First-principles data

Rh4Ir3Cu (space group C2/m, no. 12)
functional: r²SCAN
imaginary dielectric function ε_2 (interband only) at 0.5 eV: 202
imaginary dielectric function ε_2 (interband only) at 0.75 eV: 185
imaginary dielectric function ε_2 (interband only) at 1 eV: 158
imaginary dielectric function ε_2 (interband only) at 1.25 eV: 100
imaginary dielectric function ε_2 (interband only) at 1.5 eV: 65
imaginary dielectric function ε_2 (interband only) at 2 eV: 37

La7Sn3N2 (space group Cmmm)
functional: r²SCAN
imaginary dielectric function ε_2 (interband only) at 0.5 eV: 41
imaginary dielectric function ε_2 (interband only) at 0.75 eV: 28
imaginary dielectric function ε_2 (interband only) at 1 eV: 22
imaginary dielectric function ε_2 (interband only) at 1.25 eV: 17
imaginary dielectric function ε_2 (interband only) at 1.5 eV: 16
imaginary dielectric function ε_2 (interband only) at 2 eV: 16

CaY2CuAu2In3 (space group Amm2, no. 38)
functional: r²SCAN
imaginary dielectric function ε_2 (interband only) at 3 eV: 13
imaginary dielectric function ε_2 (interband only) at 5 eV: 5.2

Ca2MgAu4Zn3 (space group P-4m2, no. 115)
functional: r²SCAN
imaginary dielectric function ε_2 (interband only) at 3 eV: 3.9
imaginary dielectric function ε_2 (interband only) at 5 eV: 5.4

La2AuGa7 (space group P-4m2, no. 115)
functional: r²SCAN
imaginary dielectric function ε_2 (interband only) at 3 eV: 18
imaginary dielectric function ε_2 (interband only) at 5 eV: 7.2

Hf5Al3C (space group P63/mcm, no. 193)
functional: r²SCAN
imaginary dielectric function ε_2 (interband only) at 3 eV: 11
imaginary dielectric function ε_2 (interband only) at 5 eV: 7.2

Pd5Cu5B2 (space group F-43m, no. 216)
functional: r²SCAN
imaginary dielectric function ε_2 (interband only) at 3 eV: 13
imaginary dielectric function ε_2 (interband only) at 5 eV: 5.6

Au5In2Al (space group Cm, no. 8)
functional: r²SCAN
imaginary dielectric function ε_2 (interband only) at 3 eV: 8.7
imaginary dielectric function ε_2 (interband only) at 5 eV: 4.3